Calculated properties

Ni2Al3 (space group P-3m1), interstitial F, having pushed one Ni off its site
functional: DFT-PBEsol
remark: not checked against measurements; a lower pair with a displaced host atom isn't counted
ΔEf relative to the most stable F site (Ni-rich limit set by E_f = 0 for a native defect): 0.00 eV
ΔEf relative to the most stable F site (Al-rich limit set by E_f = 0 for a native defect): 0.65 eV
relative formation energy of F (most stable site = 0) at chemical potentials midway between the two limits: 0.19 eV

copper dialuminide (space group I4/mcm, No. 140), complex of a missing Cu atom and F at an interstitial site
functional: RPBE
remark: not checked against measurements; only metastable, as the same atoms are lower as a pair
ΔEf relative to the most stable F site (Cu-rich limit set by E_f = 0 for a native defect): 1.37 eV
ΔEf relative to the most stable F site (Al-rich limit set by E_f = 0 for a native defect): 0.62 eV
relative formation energy of F (most stable site = 0) at chemical potentials midway between the two limits: 1.00 eV